DFT results

compound; case; method; remark; result
amorphous SiO2 with 4.1 OH/nm²; "MoO2Cl2 adsorbed on a full inhibitor layer of aniline (bound by aniline + OH* → C6H6N* + H2O; 3.4 per nm²), surface cell area 1.45 nm², p = 10 Pa"; transition-state theory on ωB97M-V//r2SCAN+rVV10; "not checked against measurements; one patch of a glass that a learned potential made; the slab has a lower form; with estimated vibrations"; log10 of the equilibrium fractional coverage by the intact molecule, ignoring reactions (400 °C) -8.7
bare Mo(110); "bis(acetylacetonato)dioxomolybdenum adsorbed on a full inhibitor layer of bis(dimethylamino)dimethylsilane (bound by SiMe2(NMe2)2 → SiC6H17N2* + ½ H2; 2.0 per nm²), less one molecule per cell,, 1.54 nm² cell, gas at 10 Pa"; transition-state theory on rev-vdW-DF2//r2SCAN+rVV10; "not checked against measurements; with estimated vibrations"; log10 of the equilibrium fractional coverage by the intact molecule, ignoring reactions (250 °C) 0.0
clean Ru(0001) surface; "bis(ethylcyclopentadienyl)ruthenium adsorbed on a full inhibitor layer of butanoic acid (bound by nPrCOOH → C4H7O2* + ½ H2; 6.3 per nm²), less one molecule per cell,, surface cell area 1.57 nm², p = 10 Pa"; transition-state theory on optB88-vdW//r2SCAN+rVV10; "not checked against measurements; with estimated vibrations"; log10 of the equilibrium fractional coverage by the intact molecule, ignoring reactions (250 °C) -8.5
β-Si3N4(0001) with 6.0 OH and 6.0 NH per nm²; "H2O adsorbed on a full inhibitor layer of bis(dimethylamino)dimethylsilane (bound by SiMe2(NMe2)2 + H* → SiC4H12N* + C2H7N; 2.0 per nm²), 1.50 nm² cell, gas at 10 Pa"; transition-state theory on optB88-vdW//r2SCAN+rVV10; "r2SCAN+rVV10 missed its lab check on layers' densities and losses; the slab has a lower form"; log10 of the equilibrium fractional coverage by the intact molecule, ignoring reactions (250 °C) -9.3
clean W(110) surface; phenol adsorbed, surface cell area 1.13 nm², p = 10 Pa; transition-state theory on r2SCAN+rVV10; -; log10 of the equilibrium fractional coverage by the intact molecule, ignoring reactions (250 °C) 0.0
amorphous Al2O3 with 7.2 OH/nm²; "H2 adsorbed on a full inhibitor layer of iodoethane (bound by EtI + H* → C2H5* + HI; 4.5 per nm²), surface cell area 1.11 nm², p = 10 Pa"; transition-state theory on HSE06-D3(BJ)//r2SCAN+rVV10; "r2SCAN+rVV10 missed its lab check on layers' densities and losses; one patch of a glass that a learned potential made; the slab has a lower form"; log10 of the equilibrium fractional coverage by the intact molecule, ignoring reactions (250 °C) -7.6
clean Cu(111) surface; "tetraisopropoxohafnium adsorbed on a full inhibitor layer of acetylacetone (enol) (bound by Hacac → C5H7O2* + ½ H2; 2.7 per nm²), less one molecule per cell,, surface cell area 1.48 nm², p = 10 Pa"; transition-state theory on optB88-vdW//r2SCAN+rVV10; "not checked against measurements; with estimated vibrations"; log10 of the equilibrium fractional coverage by the intact molecule, ignoring reactions (250 °C) -5.4
clean amorphous HfO2; RuO4 adsorbed, surface cell area 1.19 nm², p = 10 Pa; transition-state theory on optB88-vdW//r2SCAN+rVV10; "not checked against measurements; one patch of a glass that a learned potential made"; log10 of the equilibrium fractional coverage by the intact molecule, ignoring reactions (250 °C) -1.1
TiN(111), with a full layer of O in the places of the next N, and H on one O in three; tetrakis(dimethylamido)molybdenum adsorbed, 0.93 nm² cell, gas at 10 Pa; transition-state theory on rev-vdW-DF2//r2SCAN+rVV10; "not checked against measurements; a lower, reacted state exists"; log10 of the equilibrium fractional coverage by the intact molecule, ignoring reactions (250 °C) -4.9
amorphous Ta2O5 with 4.7 OH per nm²; "tricarbonyl(trimethylenemethane)ruthenium adsorbed on a full inhibitor layer of trimethoxy(propyl)silane (bound by Si(nPr)(OMe)3 + H* → SiC5H13O2* + CH4O; 1.6 per nm²), less one molecule per cell,, 1.27 nm² cell, gas at 10 Pa"; transition-state theory on r2SCAN+rVV10; "not checked against measurements; one patch of a glass that a learned potential made; the slab has a lower form; with estimated vibrations"; log10 of the equilibrium fractional coverage by the intact molecule, ignoring reactions (250 °C) -7.6
hydroxylated monoclinic ZrO2 (-111) surface with a bridging OH density of 4.5 nm⁻²; "bis(ethylcyclopentadienyl)ruthenium adsorbed on a full inhibitor layer of 3-hexyne (bound by hexyne + H* → C6H11*; 3.0 per nm²), surface cell area 1.33 nm², p = 10 Pa"; transition-state theory on optB88-vdW//r2SCAN+rVV10; "not checked against measurements; with estimated vibrations"; log10 of the equilibrium fractional coverage by the intact molecule, ignoring reactions (250 °C) -6.4
amorphous TiO2 with 4.1 OH/nm²; "bis(ethylcyclopentadienyl)ruthenium adsorbed on a full inhibitor layer of ethanol (bound by EtOH + OH* → C2H5O* + H2O; 4.1 per nm²), surface cell area 1.46 nm², p = 10 Pa"; transition-state theory on HSE06-D3(BJ)//r2SCAN+rVV10; "not checked against measurements; one patch of a glass that a learned potential made; with estimated vibrations"; log10 of the equilibrium fractional coverage by the intact molecule, ignoring reactions (250 °C) -6.9
Cu2O(100) surface bearing 5.6 bridging OH groups per nm², representing the native oxide of copper; bis(cyclopentadienyl)dihydridomolybdenum adsorbed, surface cell area 1.43 nm², p = 10 Pa; transition-state theory on HSE06-D3(BJ)//r2SCAN+rVV10; not checked against measurements; log10 of the equilibrium fractional coverage by the intact molecule, ignoring reactions (250 °C) -2.6
amorphous MoO3 surface bearing 4.1 OH groups per square nanometer, a model of the native oxide on Mo metal; "MoO2Cl2 adsorbed on a full inhibitor layer of aniline (bound by aniline + OH* → C6H6N* + H2O; 2.7 per nm²), less one molecule per cell,, surface cell area 1.46 nm², p = 10 Pa"; transition-state theory on HSE06-D3(BJ)//r2SCAN+rVV10; "not checked against measurements; a structure isn't fully relaxed; one patch of a glass that a learned potential made; with estimated vibrations"; log10 of the equilibrium fractional coverage by the intact molecule, ignoring reactions (400 °C) -4.7
clean Ge(100)-p(2×2) with buckled dimers; PH3 adsorbed, surface cell area 1.28 nm², p = 10 Pa; transition-state theory on optB88-vdW//r2SCAN+rVV10; not checked against measurements; log10 of the equilibrium fractional coverage by the intact molecule, ignoring reactions (250 °C) -3.7